DFT results

CuCdAlS3 (Cm) | SevenNet-l3i5 (machine-learned potential) | lowest optical phonon at the zone centre (negative if imaginary) 60.02 cm⁻¹
K3Na2AuO2Te (P-4m2) | DFT (PBEsol) | hole mass (harmonic mean over directions) 1.376 m_e
CaCu4P2 (R-3m) | DFT (r2SCAN) | volume 14.8 Å³/atom
C3H12AlN (R3m) | CAM-B3LYP | calculated smallest direct gap 9.984 eV
ordered Hg0.25Zn0.75Se (P-4m2) | BLYP | elastic Debye temperature 206.8 K
TiO (titanium monoxide) (P-62m), (0001) biaxial strain, ε = +0.75% | DFT (PBEsol) | energy relative to the unstrained cell 1.643 meV/atom | mean in-plane stress, positive in tension 3.393 GPa
PdPt2NiGe2 (P3m1), under 3 GPa pressure | N12 | calculated band gap 0.00 eV
CaSc2Te4 (I422) | r²SCAN+rVV10 | formation energy -1.28 eV/atom